First-principles data

- reaction RhCp(CO)2* + O* → Rh(cyclo[CCHCHCHCH])(CO)2* + OH* on Rh(111): rev-vdW-DF2 (remark: this method puts whole depositions too far uphill; a ligand is bound by another atom than usual) ΔE_rxn (species adsorbed separately) -0.59 eV
- gas-phase dissociative ionization e⁻ + InH2(SiMe3) → InH2⁺ + SiMe3 + 2 e⁻: B2GP-PLYP-D3(BJ)//ωB97X-D3(BJ) (remark: not checked against measurements) thermochemical reaction threshold ΔE(0 K) 9.35 eV
- gaseous SiF4(NHMe2), name: (dimethylamine)tetrafluorosilicon: ωB97X-D3(BJ) distance from the Si centre to the nearest ligand F atom 1.607 angstrom, max. central atom-ligand distance d(Si-F) 1.612 angstrom, Si–N separation 2.068 angstrom, smallest F–Si–F bond angle 96 °, widest angle at silicon between two Si–F bonds 120 °, smallest angle between Si–F and Si–N bonds at the same Si atom 84 °
- amorphous oxide with a metal composition of In:Ga:Zn = 10:1:1, O atom (neighbours In at 2.07 Å (which has 5 O), In at 2.15 Å (6 O), In at 2.19 Å (6 O)), melt-quench model no. 2, without defects: r²SCAN (remark: not checked against measurements; a learned potential made the glass) O 1s binding energy shift without final-state effects, relative to the O average in the defect-free film -0.44 eV
- InGaZnO4 quenched into the amorphous state at 3 K ps⁻¹, Ga atom (bonded to 4 O; 2.87 Å from the defect) at an O vacancy (charge +2; the missing O was bonded to 1 In, 1 Ga and 2 Zn; nearest metals Zn at 2.1 Å, Zn at 2.2 Å, Ga at 2.2 Å, In at 2.3 Å and Ga at 2.9 Å): r²SCAN (remark: not checked against measurements; a learned potential made the glass; without the cell's charged background, about 0.2 eV higher per unit of positive charge; with the core hole its sign may differ) Ga 1s binding energy shift without final-state effects, relative to the Ga average in the defect-free film -0.34 eV, initial-state ΔBE(Ga 1s) vs. the same atom without the defect 0.04 eV
- amorphous oxide with a metal composition of In:Ga:Zn = 2:1:2, O atom (neighbours Ga at 1.83 Å (which has 4 O), Ga at 1.86 Å (5 O), Zn at 2.11 Å (5 O); 3.39 Å from the defect) at an O vacancy (charge 0; the missing O was bonded to 2 In and 2 Zn; nearest metals In at 2.0 Å, In at 2.2 Å, Zn at 2.6 Å, Zn at 3.1 Å and In at 3.7 Å): r2SCAN with a full core hole (remark: such values missed their lab check; a learned potential made the glass; it may ionize in a larger cell) change in oxygen K-edge X-ray absorption onset energy from that of the same atom without the defect 0.10 eV, defect-induced shift of the same atom's O K-edge absorption centroid 0.15 eV
- WO2Cl2 + SiI3 → WO2Cl + SiClI3 reaction with all species adsorbed on the Si-terminated (112) surface of the tetragonal phase of WSi2: harmonic transition-state theory on optB88-vdW//rev-vdW-DF2 (remark: the same calculation in rev-vdW-DF2 missed its lab check on barriers; an adsorbate has partly split; only an estimate, as no saddle converged; further bonds break past the saddle) log10 of the backward rate constant in site⁻¹ s⁻¹ at 300 °C and unit coverages 5.2
- clean (111) surface of copper, reaction [C5H7O2]* + Ta(NMe2)5 → NMe2* + [C5H7O2]Ta(NMe2)4* (Ta(NMe2)5 = pentakis(dimethylamido)tantalum) at a full inhibitor layer of acetylacetone (enol) (bound by Hacac → C5H7O2* + ½ H2; 2.7 per nm²), surface cell area 1.48 nm²: r2SCAN+rVV10 (remark: not checked against measurements; a product has no bond to the surface, and might desorb) energy of the adsorbed products relative to the separated reactants -1.26 eV
- monoclinic ZrO2 in P21/c, vacancy of O next to interstitial H, charge 0, at a 3-fold site of O, C1 symmetry, atom: the defect's H, with 3 Zr and 2 O as neighbours: r²SCAN (remark: the H fills the vacancy) Einstein frequency along the stiffest axis (all other atoms fixed) 1377 cm⁻¹, middle principal Einstein frequency of the atom with the rest of the lattice held fixed 1088 cm⁻¹, single-atom vibrational frequency in the softest direction with all other atoms frozen 598 cm⁻¹
- pristine iridium (111) substrate, O atom (bonded to 3 Ir of the surface; accepting an H bond from O) of reacted H2O2 (split into H2O (on Ir) and O (on Ir)), at a coverage of 0.98/nm²: RPBE ΔSCF on r2SCAN+rVV10 geometries (remark: other products may be lower) O 1s core-electron binding energy (CEBE) from EF on a scale anchored to one measured line 530.47 eV
- OH-containing amorphous SiO2 (OH/Si molar ratio 1/6, cell composition Si36O75H6), reaction Si-OH + H2 → Si-H + H2O of one molecule with one Si-OH bond, one representative site: d(Si–O) = 1.62 Å, ∠Si–O–H = 116°, attacked Si neighbors 4 O, leaving O neighbors 1 H + 1 Si: r2SCAN+rVV10 (remark: barely checked against measurements; the glass is a bond-switching model; probably about 0.2 eV too low, to judge by coupled cluster on molecules) barrier height ΔE‡ relative to the infinitely separated molecule and glass 2.26 eV, barrier height from the molecule's lowest-energy configuration adjacent to the bond 2.14 eV
- monoclinic HfO2, As on the Hf site, charge -2, spin 1/2, about C1 symmetry, nucleus: O with 2 Hf at 1.96 to 1.97 Å, 2.6 Å from the atom with the most spin: DD-PBE0 on HSE06 geometries (remark: this charge is never the stable one) isotropic ¹⁷O hyperfine constant A_iso -31.0 MHz, ¹⁷O anisotropic HFCC A_aniso (A∥ = A_iso + 2A_aniso) -4.98 MHz, eQV_zz/h at the ¹⁷O nucleus 0.96 MHz, spin-up minus spin-down electron count in the atom's Voronoi cell 0.042 electrons